DFT results

| compound | space group | system | theory | cutoff frequency for 50% of the phonon heat transport [cm-1] | cutoff frequency for 90% of the phonon heat transport [cm-1] |
|---|---|---|---|---|---|
| zinc-blende GaAs | F-43m | at 300 K | DFT (r2SCAN) | 62 | 132 |
| Na2UTe2O10 | C2/m | at 300 K | DFT (r2SCAN) | 57 | 486 |
| aluminium selenite | P6_3/m | at 600 K | DFT (r2SCAN) | 56 | 132 |
| Hf5Ge4 | Pnma | at 300 K | DFT (r2SCAN) | 45 | 91 |
| M-neodymium orthotantalate | - | at 300 K | DFT (r2SCAN) | 64 | 289 |
| MnCu3 | Pm-3m | at 600 K | DFT (r2SCAN) | 95 | 165 |
| CsUO3Cl | P2_1/m | at 300 K | DFT (r2SCAN) | 50 | 480 |
| SrMg(SO4)2 | R-3 | at 300 K | DFT (r2SCAN) | 71 | 221 |
| Ba2MgBiAs | Cmc2_1 | at 600 K | r2SCAN+rVV10 | 32 | 79 |
| potassium triniobate | Cmcm | at 300 K | DFT (r2SCAN) | 73 | 363 |
| BaTb2S4 | Pnma | at 600 K | r2SCAN+rVV10 | 43 | 104 |
| MgMnGe2O6 | C2/c | at 300 K | r2SCAN+U | 67 | 191 |
| molybdenum(IV) oxide | R3m | at 300 K | r2SCAN+U+rVV10 | 115 | 272 |
| Ru(TeO3)2 | P2_1/c | at 600 K | DFT (r2SCAN) | 38 | 125 |
| AgAlTeSe | Cc | at 300 K | r2SCAN+rVV10 | 24 | 99 |
| silver orthosilicate | P4_2/n | at 300 K | DFT (r2SCAN) | 42 | 256 |